Simulation summary

Q: What does DD-r2SCAN give for the As$_\text{Hf}$ defect in m-HfO$_{2}$ (M$_{tot}$ = 1 μ_B at q = -2, M$_{tot}$ = 0 μ_B at q = -3) (remark: one charge is never the lowest (negative U); the same atoms are lower as another defect)?
A: The mass-weighted lattice relaxation ΔQ between the -2 and -3 charge states is 3.70 amu^½ Å and the maximum displacement of any atom between the q = -2 and q = -3 geometries is 0.24 Å.

Task: estimate the DD-r2SCAN result for interstitial Mo in 4H-SiC (P63mc) (net spin 1 μB at charge +1 and 0 μB at charge 0).
Answer: mass-weighted lattice relaxation ΔQ between the +1 and 0 charge states 1.13 amu^½ Å and maximum displacement of any atom between the q = +1 and q = 0 geometries 0.08 Å

Q: What does DFT-r2SCAN give for the O$_\text{i}$ defect in α-quartz SiO$_{2}$ (μ$_{tot}$(q = -1) = 1 μB, μ$_{tot}$(q = -2) = 0 μB, q = -1 in a metastable atomic configuration)?
A: The mass-weighted lattice relaxation ΔQ between the -1 and -2 charge states is 4.80 amu^½ Å and the maximum displacement of any atom between the q = -1 and q = -2 geometries is 0.43 Å.

Q: What does DD-r2SCAN give for Ga on Al's site in alpha-Al2O3 (R-3c) (net spin 1 μB at charge +1 and 0 μB at charge 0)?
A: The mass-weighted lattice relaxation ΔQ between the +1 and 0 charge states is 2.05 amu^½ Å and the maximum displacement of any atom between the q = +1 and q = 0 geometries is 0.19 Å.

Task: estimate the DD-r2SCAN result for the Pt$_\text{i}$ defect in β-Si$_{3}$N$_{4}$ (M$_{tot}$ = 0 μ_B at q = +2, M$_{tot}$ = 1 μ_B at q = +1) (remark: the spin is unsure).
Answer: mass-weighted lattice relaxation ΔQ between the +2 and +1 charge states 1.66 amu^½ Å and maximum displacement of any atom between the q = +2 and q = +1 geometries 0.18 Å

Task: estimate the DFT-r2SCAN result for vanadium at an interstitial site in Si (M$_{tot}$ = 4 μ_B at q = +1, M$_{tot}$ = 5 μ_B at q = 0) (remark: the spin is unsure; this level is far from its measurements).
Answer: mass-weighted lattice relaxation ΔQ between the +1 and 0 charge states 0.44 amu^½ Å and maximum displacement of any atom between the q = +1 and q = 0 geometries 0.03 Å

Q: What does DFT-r2SCAN give for the V$_\text{Zr}$ defect in monoclinic HfZrO$_{4}$ (hafnium zirconium oxide) (No. 7) (μ$_{tot}$(q = -3) = 1 μB, μ$_{tot}$(q = -4) = 0 μB, q = -4 in a metastable atomic configuration) (remark: one charge is never the lowest (negative U))?
A: The mass-weighted lattice relaxation ΔQ between the -3 and -4 charge states is 3.16 amu^½ Å and the maximum displacement of any atom between the q = -3 and q = -4 geometries is 0.25 Å.

Task: estimate the DFT-r2SCAN result for the Cr$_\text{Ga}$ defect in β-Ga$_{2}$O$_{3}$ (No. 12) (Ga site in a shell of 4 O, mean radius 1.84 Å, charge states +2 and +1 with net moments of 1 μB and 2 μB respectively, the +1 state being metastable).
Answer: mass-weighted lattice relaxation ΔQ between the +2 and +1 charge states 1.73 amu^½ Å and maximum displacement of any atom between the q = +2 and q = +1 geometries 0.10 Å

Q: What does DFT-HSE06 give for the V$_\text{N}$ defect in GaN (gallium nitride) (M$_{tot}$ = 0 μ_B at q = +1, M$_{tot}$ = 1 μ_B at q = 0)?
A: The mass-weighted lattice relaxation ΔQ between the +1 and 0 charge states is 2.92 amu^½ Å and the maximum displacement of any atom between the q = +1 and q = 0 geometries is 0.16 Å.

Q: What does DFT-HSE06 give for the Co$_\text{Si}$ defect in zinc-blende SiGe (alloy with ordered site occupancy, spin-only moment 2 μ_B at charge state -1, 3 μ_B at charge state -2)?
A: The mass-weighted lattice relaxation ΔQ between the -1 and -2 charge states is 1.73 amu^½ Å and the maximum displacement of any atom between the q = -1 and q = -2 geometries is 0.09 Å.

Q: What does DFT-r2SCAN give for the Rh$_\text{Ga}$ defect in monoclinic InGaZnO$_{4}$ (indium gallium zinc oxide) (No. 10) (cation-ordered structure, total magnetic moment 1 μB for q = +1 and 2 μB for q = 0)?
A: The mass-weighted lattice relaxation ΔQ between the +1 and 0 charge states is 2.71 amu^½ Å and the maximum displacement of any atom between the q = +1 and q = 0 geometries is 0.25 Å.

Q: What does DFT-HSE06 give for oxygen interstitial close to the amorphous HfO$_{2}$/amorphous In$_{3}$GaZn$_{2}$O$_{8}$ interface (in amorphous HfO$_{2}$, 2.8 Å away from interface 1, relaxed coordination 3 × Hf + 1 × O in charge state +2 and 3 × Hf in charge state -2) (remark: one site in one model; one charge is only metastable; the glass itself may hold the carrier; the defect moves or rebonds away from this site; a charge may be bound only by the small cell; this method missed its lab check; includes rebonding)?
A: The 1D configuration coordinate offset ΔQ, charge states +2/+1 is 5.9 amu^½ Å.

Task: estimate the HISS result for a vacancy of Al in wurtzite AlN (P63mc) (net spin 1 μB at charge -2 and 0 μB at charge -3, in a metastable form at charge -2).
Answer: mass-weighted lattice relaxation ΔQ between the -2 and -3 charge states 1.32 amu^½ Å and maximum displacement of any atom between the q = -2 and q = -3 geometries 0.13 Å

Q: What does HISS give for interstitial H in monoclinic ZrO2 (P21/c) (net spin 0 μB at charge +1 and 1 μB at charge 0) (remark: one charge is never the lowest (negative U))?
A: The mass-weighted lattice relaxation ΔQ between the +1 and 0 charge states is 1.66 amu^½ Å and the maximum displacement of any atom between the q = +1 and q = 0 geometries is 0.19 Å.

Q: What does DFT-HSE06 give for P on Si's site in HfSiO4 (I41/amd) (net spin 1 μB at charge 0 and 0 μB at charge -1) (remark: one charge is never the lowest (negative U); it has rearranged away from the named sites)?
A: The mass-weighted lattice relaxation ΔQ between the 0 and -1 charge states is 7.60 amu^½ Å and the maximum displacement of any atom between the q = 0 and q = -1 geometries is 0.97 Å.